DFT results

| crystal | space group | case | method | remark | result |
|---|---|---|---|---|---|
| PdAg2(001) | No. 139 | thickness t = 5.9 Å | EAM (force field) | - | surface energy 0.88 J/m² |
| Fe | - | (0001) thin film, roughly 8 angstroms thick | PBEsol+DMFT | - | maximum dynamically screened moment of a d shell in the paramagnetic state 0.993 Bohr magnetons; largest instantaneous d-electron local moment 2.102 Bohr magnetons; mass enhancement m*/m 2.009 |
| Hf2VS4Te2 | No. 12 | two-dimensional crystal, 2L | BEEF-vdW | - | magnetic moment per atom 0.17 Bohr magnetons per atom |
| NbW2S3TeSe2 | No. 8 | - | HSE06+D3(BJ) | - | calculated energy band gap 0.00 eV |
| La5P4Sb | No. 12 | neutral point defect V_{La} (next to 6 P), 30-atom cell, μi = μi(pure element) | HSE | doubtful: it includes the strain energy of another functional's geometry | formation energy 7.99 eV |
| KBiSeTe | No. 160 | point defect Sb_{Se}, 1/7 substitution | optB88-vdW | doubtful: the moment doesn't fit the electron count, so bands are partly filled on this k-mesh | total spin magnetic moment of the cell 0.690 Bohr magnetons; largest local magnetic moment (spin contribution) 0.117 Bohr magnetons |
| Y3Ga2SnGe | No. 8 | - | WC | - | volume per atom 22.8 Å3/atom |
| In3SbS6 | P21/m | (010) surface, 7.7 Å film | LDA | doubtful: it includes the strain energy of another functional's geometry | surface energy 0.57 J/m² |